Simulation summary

With DFT (PBEsol), we obtain for Sc2LaNi (P4mm) a Debye temperature (elastic) of 229.0 K. Calculations on GaBNP (Pmc21) with PET-OMAD-S (machine-learned potential) yield a Debye temperature (elastic) of 682.0 K. With DFT (PBEsol), we obtain for CdBe2S2Se (Imm2) a Debye temperature (elastic) of 387.3 K. When PbCl2 (orthorhombic, Pnma) at ambient pressure is measured, the Debye temperature is 148.7 K (298 K, from elastic constants, from Hill average velocities, Brillouin scattering elastic constants). Calculations on cotunnite (lead chloride) (Pnma) (at 8 GPa) with DFT (r2SCAN) yield a Debye temperature (elastic) of 206.5 K.